Calculated properties

According to MACE-MPA-0 (machine-learned potential), Zn2HgS2Se in Cm, No. 8 has a lowest zone-center optical phonon frequency (negative if imaginary) of 39.79 cm⁻¹.